DFT results

cluster of 3 Ag atoms on α-cristobalite SiO2(101) with 4.9 surface F per nm², adsorbed without reacting with the surface
functional: r2SCAN+rVV10
remark: this method missed its lab check
energy of the heaped or upright form less the flat-lying form: 0.03 eV

Ti(CH3)2Cp2 adsorbed on Si-terminated C54-TiSi2(111) precovered with 17.6 Ti per nm², lateral cell area: 1.82 nm²
functional: RPBE//rev-vdW-DF2
remark: the same calculation in rev-vdW-DF2 missed its lab check on clean surfaces; the program warned about an electronic state; it may split as it lands
adsorption energy (negative if bound): -0.73 eV

gas-phase reaction Zn(iPr)2 + NH3 → Zn(iPr)(NH2) + C3H8
functional: CCSD(T)//PBE0-D3(BJ)
remark: not checked against measurements
reaction enthalpy at 298 K: -53.7 kJ/mol

Cu2O(100) with bridging OH at an areal density of 5.6/nm², standing in for copper's native oxide, reaction O-H* + MoCl5 → O-MoCl4* + HCl at a full inhibitor layer of ethanol (bound by EtOH + OH* → C2H5O* + H2O; 5.6 per nm²), less one molecule per cell,, in-plane cell area 1.43 nm², pressure of the gas 10 Pa
functional: transition-state theory on r2SCAN+rVV10
remark: not checked against measurements; an unconfirmed saddle; the separated products may be too high; with estimated vibrations
log10 of the net rate per site in s⁻¹, ignoring competing reactions (250 °C): 3.9
log10 of the net rate per site in s⁻¹, ignoring competing reactions (400 °C): 4.1
log10 of the net rate per site in s⁻¹, ignoring competing reactions (550 °C): 4.0

clean TiN (100) facet, reaction TiCl4 → TiCl3* + Cl* at a full inhibitor layer of acetylacetone (enol) (bound by Hacac → C5H7O2* + ½ H2; 3.4 per nm²), less one molecule per cell,, in-plane cell area 1.78 nm², pressure of the gas 10 Pa
functional: transition-state theory on optB88-vdW//r2SCAN+rVV10
remark: not checked against measurements; from a constrained structure, not a true saddle; the adsorbed precursor is ionized, so this holds only at about one per cell; the rate leaves out the wait in a deeper state, so may be far too fast; the top may be a constrained point on the way into the layer; with estimated vibrations
log10 of the net rate per site in s⁻¹, ignoring competing reactions (150 °C): 4.3
log10 of the net rate per site in s⁻¹, ignoring competing reactions (250 °C): 4.2
log10 of the net rate per site in s⁻¹, ignoring competing reactions (350 °C): 4.2

Ge–Ge bond-breaking reaction between water and Ge(SiH3)2(OH)-GeH3 (a cluster representing SiGe) under aqueous conditions, associative reaction in pure water with 3 more waters included explicitly
functional: ωB97M-V/SMD//B3LYP-D4
remark: this method missed its lab check; the change with temperature is unreliable; ωB97M-V's barriers for Ge and SiGe are far above those from measured etch rates
Gibbs energy barrier at 80 °C (largest rise from the reactants or any minimum reached first): 154.8 kJ/mol
log10 of the Eyring rate per bond in s⁻¹ (80 °C, in pure water): -10.0
Gibbs energy barrier at 160 °C (largest rise from the reactants or any minimum reached first): 168.9 kJ/mol
log10 of the Eyring rate per bond in s⁻¹ (160 °C, in pure water): -7.4

monoclinic YAl3N4 [Cm], Ni-for-Al substitution, ordered alloy, Wyckoff position 2a, coordinated by 4 N at an average distance of 1.96 Å
functional: DFT (r2SCAN)
Bader charge of the Ni atom (defect charge +3): 0.71 e
Bader charge of the Ni atom (defect charge 0): 1.10 e
Bader charge of the Ni atom (defect charge -1): 0.91 e
Bader charge of the Ni atom (defect charge -2): 0.44 e

Si-N cleavage reaction in the SiN_x wet etch by aqueous H2SO4 (model cluster Si(NHSiH3)2F-NHSiH3), 3 extra explicit H2O, [preassociated etchant] = 1 M, associative mechanism
functional: ωB97M-V/C-PCM//B3LYP-D4
remark: this method missed its lab check; another path, with a much lower barrier, may be taken instead; ωB97M-V's Si-N barriers are far below those from measured etch rates
Gibbs energy barrier at 25 °C (largest rise from the reactants or any minimum reached first): 24.6 kJ/mol
log10 of the Eyring rate per bond in s⁻¹ (25 °C, 1 mol/L of preassociated etchant): 8.5